DFT results

We ran PBEsol on HSE06 bands+SOC on BeTe (F-43m) (+1.5% biaxial strain in the (111) plane) and found that its 300 K electron mobility averaged over x, y and z is 310.6 cm² V⁻¹ s⁻¹, its electron mobility at room temperature averaged over directions in the strained plane is 331.5 cm² V⁻¹ s⁻¹, its out-of-plane electron mobility at room temperature under in-plane strain is 268.9 cm² V⁻¹ s⁻¹, its Tr(μh)/3 at room temperature is 581.3 cm² V⁻¹ s⁻¹, its mean mobility of holes parallel to the strained plane at room temperature is 389.8 cm² V⁻¹ s⁻¹ and its hole mobility μh normal to the plane of strain at room temperature is 964.3 cm² V⁻¹ s⁻¹. Measurements on unstrained BeTe (zincblende, F-43m) find a hole mobility of 20 cm²/(V s) (298 K).
When Ga2BP3 (#156) is calculated with PBEsol on HSE06 bands+SOC, the 300 K electron mobility averaged over x, y and z is 168.6 cm² V⁻¹ s⁻¹, the 300 K electron mobility parallel to the basal plane is 181.2 cm² V⁻¹ s⁻¹, the c-axis electron mobility μn (300 K) is 143.5 cm² V⁻¹ s⁻¹, the electron mobility along the stress direction at room temperature is 143.5 cm² V⁻¹ s⁻¹, the mean electron mobility transverse to the applied stress at room temperature is 181.2 cm² V⁻¹ s⁻¹ and the Tr(μh)/3 at room temperature is 474.4 cm² V⁻¹ s⁻¹.
When ordered ZnSe0.5Te0.5 (#160) (biaxially strained by +2% in the (0001) plane) is calculated with PBEsol on HSE06 bands+SOC, the 300 K electron mobility averaged over x, y and z is 672.1 cm² V⁻¹ s⁻¹, the electron mobility at room temperature averaged over directions in the strained plane is 652.1 cm² V⁻¹ s⁻¹, the out-of-plane electron mobility at room temperature under in-plane strain is 712.2 cm² V⁻¹ s⁻¹, the Tr(μh)/3 at room temperature is 135.8 cm² V⁻¹ s⁻¹, the mean mobility of holes parallel to the strained plane at room temperature is 181.9 cm² V⁻¹ s⁻¹ and the hole mobility μh normal to the plane of strain at room temperature is 43.71 cm² V⁻¹ s⁻¹.
When ordered Mg0.5Zn0.5O (#166) (applied [0001]–[11-20] shear of +1.8%) is calculated with PBEsol on HSE06 bands+SOC, the 300 K electron mobility averaged over x, y and z is 224.5 cm² V⁻¹ s⁻¹.
When LiSrSb (#129) is calculated with PBEsol on HSE06 bands+SOC, the 300 K electron mobility averaged over x, y and z is 77.34 cm² V⁻¹ s⁻¹, the 300 K electron mobility parallel to the basal plane is 115.3 cm² V⁻¹ s⁻¹, the c-axis electron mobility μn (300 K) is 1.394 cm² V⁻¹ s⁻¹, the Tr(μh)/3 at room temperature is 96.71 cm² V⁻¹ s⁻¹, the basal-plane hole mobility at room temperature is 138.5 cm² V⁻¹ s⁻¹ and the hole drift mobility μp (∥ c, T = 300 K) is 13.16 cm² V⁻¹ s⁻¹.
We ran PBEsol on HSE06 bands+SOC on KInS2 (#119) and found that its 300 K electron mobility averaged over x, y and z is 106.1 cm² V⁻¹ s⁻¹, its 300 K electron mobility parallel to the basal plane is 107.5 cm² V⁻¹ s⁻¹ and its c-axis electron mobility μn (300 K) is 103.3 cm² V⁻¹ s⁻¹.
We ran PBEsol on HSE06 bands+SOC on AlSiP (#160) and found that its 300 K electron mobility averaged over x, y and z is 283.5 cm² V⁻¹ s⁻¹, its 300 K electron mobility parallel to the basal plane is 352.2 cm² V⁻¹ s⁻¹, its c-axis electron mobility μn (300 K) is 146.0 cm² V⁻¹ s⁻¹, its Tr(μh)/3 at room temperature is 195.5 cm² V⁻¹ s⁻¹, its basal-plane hole mobility at room temperature is 254.4 cm² V⁻¹ s⁻¹ and its hole drift mobility μp (∥ c, T = 300 K) is 77.81 cm² V⁻¹ s⁻¹.
We ran PBEsol on HSE06 bands+SOC on NaNbS2 (#187) and found that its 300 K electron mobility averaged over x, y and z is 129.9 cm² V⁻¹ s⁻¹, its 300 K electron mobility parallel to the basal plane is 124.6 cm² V⁻¹ s⁻¹, its c-axis electron mobility μn (300 K) is 140.5 cm² V⁻¹ s⁻¹, its Tr(μh)/3 at room temperature is 162.7 cm² V⁻¹ s⁻¹, its basal-plane hole mobility at room temperature is 165.1 cm² V⁻¹ s⁻¹ and its hole drift mobility μp (∥ c, T = 300 K) is 157.8 cm² V⁻¹ s⁻¹.
When Se2S (#5) (biaxially strained by +1.2% in the (010) plane) is calculated with PBEsol on HSE06 bands+SOC, the 300 K electron mobility averaged over x, y and z is 115.5 cm² V⁻¹ s⁻¹, the electron mobility at room temperature averaged over directions in the strained plane is 136.7 cm² V⁻¹ s⁻¹, the out-of-plane electron mobility at room temperature under in-plane strain is 73.12 cm² V⁻¹ s⁻¹, the Tr(μh)/3 at room temperature is 36.22 cm² V⁻¹ s⁻¹, the mean mobility of holes parallel to the strained plane at room temperature is 42.31 cm² V⁻¹ s⁻¹ and the hole mobility μh normal to the plane of strain at room temperature is 24.02 cm² V⁻¹ s⁻¹.
We ran PBEsol on HSE06 bands+SOC on InN (-1.5% uniaxial strain parallel to [1-100]) and found that its 300 K electron mobility averaged over x, y and z is 5492 cm² V⁻¹ s⁻¹, its electron mobility along the stress direction at room temperature is 5390 cm² V⁻¹ s⁻¹, its mean electron mobility transverse to the applied stress at room temperature is 5542 cm² V⁻¹ s⁻¹, its Tr(μh)/3 at room temperature is 96.04 cm² V⁻¹ s⁻¹, its hole mobility along the stress direction at room temperature is 184.6 cm² V⁻¹ s⁻¹ and its average μh normal to the stress axis at room temperature is 51.76 cm² V⁻¹ s⁻¹. Experiment gives InN (wurtzite, P63mc) an electron mobility of 3200 cm²/(V s) (298 K, low doping). Experiment gives unstrained InN (wurtzite, P63mc) a hole mobility of 30 cm²/(V s) (300 K).
When ordered Ge0.25Si0.75 (#187) (biaxially strained by -1% in the (0001) plane) is calculated with PBEsol on HSE06 bands+SOC, the 300 K electron mobility averaged over x, y and z is 380.9 cm² V⁻¹ s⁻¹, the electron mobility at room temperature averaged over directions in the strained plane is 532.8 cm² V⁻¹ s⁻¹, the out-of-plane electron mobility at room temperature under in-plane strain is 77.07 cm² V⁻¹ s⁻¹ and the hole mobility μh normal to the plane of strain at room temperature is 1464 cm² V⁻¹ s⁻¹.
We ran PBEsol on HSE06 bands+SOC on BiGaO2S (#99) and found that its 300 K electron mobility averaged over x, y and z is 114.1 cm² V⁻¹ s⁻¹, its 300 K electron mobility parallel to the basal plane is 118.4 cm² V⁻¹ s⁻¹, its c-axis electron mobility μn (300 K) is 105.6 cm² V⁻¹ s⁻¹, its Tr(μh)/3 at room temperature is 23.29 cm² V⁻¹ s⁻¹, its basal-plane hole mobility at room temperature is 28.12 cm² V⁻¹ s⁻¹ and its hole drift mobility μp (∥ c, T = 300 K) is 13.62 cm² V⁻¹ s⁻¹.
When ordered Ge0.75Si0.25 (#160) (biaxially strained by -1% in the (0001) plane) is calculated with PBEsol on HSE06 bands+SOC (remark: doubtful), the 300 K electron mobility averaged over x, y and z is 912.7 cm² V⁻¹ s⁻¹, the electron mobility at room temperature averaged over directions in the strained plane is 749.1 cm² V⁻¹ s⁻¹, the out-of-plane electron mobility at room temperature under in-plane strain is 1240 cm² V⁻¹ s⁻¹, the Tr(μh)/3 at room temperature is 4704 cm² V⁻¹ s⁻¹, the mean mobility of holes parallel to the strained plane at room temperature is 6448 cm² V⁻¹ s⁻¹ and the hole mobility μh normal to the plane of strain at room temperature is 1217 cm² V⁻¹ s⁻¹. Measurements on Ge0.75Si0.25 (alloy, Fd-3m) find an electron mobility of 370 cm²/(V s) (2.9e+16 carriers per cm³).
We ran PBEsol on HSE06 bands+SOC on ZrSSe (#156) (at p = 3 GPa) and found that its 300 K electron mobility averaged over x, y and z is 44.47 cm² V⁻¹ s⁻¹, its 300 K electron mobility parallel to the basal plane is 53.62 cm² V⁻¹ s⁻¹, its c-axis electron mobility μn (300 K) is 26.16 cm² V⁻¹ s⁻¹, its Tr(μh)/3 at room temperature is 87.67 cm² V⁻¹ s⁻¹, its basal-plane hole mobility at room temperature is 58.67 cm² V⁻¹ s⁻¹ and its hole drift mobility μp (∥ c, T = 300 K) is 145.7 cm² V⁻¹ s⁻¹.
We ran PBEsol on HSE06 bands+SOC on wurtzite GaN (P63mc) (-2.4% uniaxial strain along [1-100]) and found that its 300 K electron mobility averaged over x, y and z is 1754 cm² V⁻¹ s⁻¹, its electron mobility along the stress direction at room temperature is 1725 cm² V⁻¹ s⁻¹, its mean electron mobility transverse to the applied stress at room temperature is 1769 cm² V⁻¹ s⁻¹, its Tr(μh)/3 at room temperature is 141.5 cm² V⁻¹ s⁻¹, its hole mobility along the stress direction at room temperature is 299.6 cm² V⁻¹ s⁻¹ and its average μh normal to the stress axis at room temperature is 62.40 cm² V⁻¹ s⁻¹. Measurements on unstrained GaN (hexagonal, P63mc) find a hole mobility of 10 cm²/(V s) (300 K). Measurements on unstrained GaN (wurtzite, P63mc) find an electron mobility of 1250 cm²/(V s) (bulk).
When YN (#194) (applied [1-100]–[11-20] shear of +1.5%) is calculated with PBEsol on HSE06 bands+SOC, the 300 K electron mobility averaged over x, y and z is 156.3 cm² V⁻¹ s⁻¹ and the Tr(μh)/3 at room temperature is 134.1 cm² V⁻¹ s⁻¹. As measured, YN (Fm-3m) has an electron mobility of 10.4 cm²/(V s) (film, 7.7e+19 carriers per cm³, 298 K, Hall mobility).
We ran PBEsol on HSE06 bands+SOC on ordered AlAs0.5Sb0.5 (#115) (-1.5% uniaxial strain parallel to [110]) and found that its 300 K electron mobility averaged over x, y and z is 1659 cm² V⁻¹ s⁻¹, its electron mobility along the stress direction at room temperature is 1686 cm² V⁻¹ s⁻¹, its mean electron mobility transverse to the applied stress at room temperature is 1646 cm² V⁻¹ s⁻¹, its Tr(μh)/3 at room temperature is 686.6 cm² V⁻¹ s⁻¹, its hole mobility along the stress direction at room temperature is 886.0 cm² V⁻¹ s⁻¹ and its average μh normal to the stress axis at room temperature is 586.8 cm² V⁻¹ s⁻¹.
When CdAlSbSe (#160) (biaxially strained by -1.2% in the (0001) plane) is calculated with PBEsol on HSE06 bands+SOC, the 300 K electron mobility averaged over x, y and z is 1136 cm² V⁻¹ s⁻¹, the electron mobility at room temperature averaged over directions in the strained plane is 1025 cm² V⁻¹ s⁻¹, the out-of-plane electron mobility at room temperature under in-plane strain is 1357 cm² V⁻¹ s⁻¹, the Tr(μh)/3 at room temperature is 280.4 cm² V⁻¹ s⁻¹, the mean mobility of holes parallel to the strained plane at room temperature is 390.2 cm² V⁻¹ s⁻¹ and the hole mobility μh normal to the plane of strain at room temperature is 60.64 cm² V⁻¹ s⁻¹.
When Ga2AlN3 (#119) (biaxially strained by -1.5% in the (110) plane) is calculated with PBEsol on HSE06 bands+SOC, the 300 K electron mobility averaged over x, y and z is 1292 cm² V⁻¹ s⁻¹, the electron mobility at room temperature averaged over directions in the strained plane is 1290 cm² V⁻¹ s⁻¹, the out-of-plane electron mobility at room temperature under in-plane strain is 1296 cm² V⁻¹ s⁻¹, the Tr(μh)/3 at room temperature is 100.9 cm² V⁻¹ s⁻¹, the mean mobility of holes parallel to the strained plane at room temperature is 109.7 cm² V⁻¹ s⁻¹ and the hole mobility μh normal to the plane of strain at room temperature is 83.19 cm² V⁻¹ s⁻¹.
We ran PBEsol on HSE06 bands+SOC on ordered In0.5Ga0.5N (#166) and found that its 300 K electron mobility averaged over x, y and z is 579.4 cm² V⁻¹ s⁻¹, its 300 K electron mobility parallel to the basal plane is 569.9 cm² V⁻¹ s⁻¹, its c-axis electron mobility μn (300 K) is 598.5 cm² V⁻¹ s⁻¹, its electron mobility at room temperature averaged over directions in the strained plane is 584.2 cm² V⁻¹ s⁻¹, its out-of-plane electron mobility at room temperature under in-plane strain is 569.9 cm² V⁻¹ s⁻¹ and its Tr(μh)/3 at room temperature is 73.54 cm² V⁻¹ s⁻¹.
We ran PBEsol on HSE06 bands+SOC on B2NP (Pmn21) and found that its 300 K electron mobility averaged over x, y and z is 238.6 cm² V⁻¹ s⁻¹ and its Tr(μh)/3 at room temperature is 716.4 cm² V⁻¹ s⁻¹.
We ran PBEsol on HSE06 bands+SOC on In2AlP2As (#156) (biaxially strained by +0.5% in the (0001) plane) and found that its 300 K electron mobility averaged over x, y and z is 3141 cm² V⁻¹ s⁻¹, its electron mobility at room temperature averaged over directions in the strained plane is 3246 cm² V⁻¹ s⁻¹, its out-of-plane electron mobility at room temperature under in-plane strain is 2930 cm² V⁻¹ s⁻¹, its Tr(μh)/3 at room temperature is 151.5 cm² V⁻¹ s⁻¹, its mean mobility of holes parallel to the strained plane at room temperature is 156.4 cm² V⁻¹ s⁻¹ and its hole mobility μh normal to the plane of strain at room temperature is 141.7 cm² V⁻¹ s⁻¹.
We ran PBEsol on HSE06 bands+SOC on HfZrN2O (#107) (+0.5% uniaxial strain parallel to [110]) and found that its 300 K electron mobility averaged over x, y and z is 182.2 cm² V⁻¹ s⁻¹, its electron mobility along the stress direction at room temperature is 270.8 cm² V⁻¹ s⁻¹ and its mean electron mobility transverse to the applied stress at room temperature is 137.9 cm² V⁻¹ s⁻¹.
We ran PBEsol on HSE06 bands+SOC on AlTe (#166) (biaxially strained by -0.75% in the (0001) plane) and found that its 300 K electron mobility averaged over x, y and z is 104.1 cm² V⁻¹ s⁻¹, its electron mobility at room temperature averaged over directions in the strained plane is 80.25 cm² V⁻¹ s⁻¹, its out-of-plane electron mobility at room temperature under in-plane strain is 151.7 cm² V⁻¹ s⁻¹, its Tr(μh)/3 at room temperature is 187.8 cm² V⁻¹ s⁻¹, its mean mobility of holes parallel to the strained plane at room temperature is 82.61 cm² V⁻¹ s⁻¹ and its hole mobility μh normal to the plane of strain at room temperature is 398.1 cm² V⁻¹ s⁻¹.